Calculated properties

Task: estimate the mBEEF result for rhombohedral CdGe2 (R-3m, no. 166).
Answer: density of states within about 0.4 eV of the Fermi energy 0.305 states/eV per atom

Q: What does WC give for FeSi2 (P4/mmm)?
A: The density of states within about 0.4 eV of the Fermi energy is 0.411 states/eV per atom.

Task: estimate the rev-vdW-DF2+SOC result for tetragonal SrMnSn (P4/nmm, no. 129) (remark: not the ground state).
Answer: density of states within about 0.4 eV of the Fermi energy 0.853 states/eV per atom, maximum local spin moment 3.492 μB and maximum absolute local orbital moment 0.047 μB

Q: What does r2SCAN meta-GGA give for orthorhombic Ta3Nb2W (Cmmm, no. 65)?
A: The density of states within about 0.4 eV of the Fermi energy is 1.141 states/eV per atom, the maximum phonon frequency at Γ (simulation cell) is 207.5 cm⁻¹ and the E_mix (ref. Nb5W and Ta5W, both Cmmm) is -3.865 meV per atom.

Task: estimate the DFT (PBEsol) result for Sc4Au6CuAg (I4mm).
Answer: density of states within about 0.4 eV of the Fermi energy 0.350 states/eV per atom

Q: What does r²SCAN-L give for tetragonal YLuAgO2 (I4mm, no. 107)?
A: The density of states within about 0.4 eV of the Fermi energy is 0.189 states/eV per atom.

Task: estimate the HSE06 hybrid DFT result for L12 TiAl3 (Pm-3m, no. 221).
Answer: density of states within about 0.4 eV of the Fermi energy 0.424 states/eV per atom

Q: What does r2SCAN meta-GGA give for CoRh3Fe2Ga2 (Fmmm)?
A: The density of states within about 0.4 eV of the Fermi energy is 0.443 states/eV per atom, the spin polarization near EF is -12.99 %, the maximum phonon frequency at Γ (simulation cell) is 287.5 cm⁻¹, the maximum local spin moment is 3.337 μB and the E_mix (ref. Co2FeGa and Rh2FeGa, both P4/mmm) is 13.90 meV per atom.

Task: estimate the r2SCAN meta-GGA result for In5GaS8 (I-4) (at 4 GPa).
Answer: density of states within about 0.4 eV of the Fermi energy 0.215 states/eV per atom

Task: estimate the BEEF-vdW result for trigonal Ga5AlN4P2 (P3m1, no. 156).
Answer: density of states within about 0.4 eV of the Fermi energy 0.061 states/eV per atom

Q: What does HSE06 hybrid DFT give for trigonal Cu3CdZn2Te6 (P3m1, no. 156)?
A: The density of states within about 0.4 eV of the Fermi energy is 0.396 states/eV per atom.

Q: What does DFT-LDA give for NaAgCdPbO4 (I-4)?
A: The density of states within about 0.4 eV of the Fermi energy is 0.513 states/eV per atom and the E_mix (ref. Ag2CdPbO4 and Na2CdPbO4, both I-42m) is -2.263 meV per atom.